rev-vdW-DF2 predicts that solid HfI4 (chain structure, space group C2/c, 4 formula units per primitive cell) (remark: the crystal's vibrations may need more k-points) has a lowest optical phonon wavenumber at Γ of 22 cm-1.